Ag4 S3 Zn1 (No. 2) / r2SCAN+rVV10 / density 6.26 g/cm³ / energy above competing phases 47 meV/atom / cohesive energy 3.23 eV/atom
FeNiAs2 (P21/m) / r²SCAN / bulk modulus 103 GPa